Simulation summary

Compound	Symmetry	System	Method	Mean transverse strain [%]
CdSc$_2$Te$_4$	I$\bar{4}$	under uniaxial strain of -3% in the [001] direction	r²SCAN	1.204